Q: What does r2SCAN give for BaCrCuAs2 (No. 119)?
A: The nearest-neighbour bond length d(Cr–As) is 2.47 Å, the nearest-neighbour bond length d(Cu–As) is 2.47 Å and the nearest-neighbour bond length d(Ba–As) is 3.47 Å.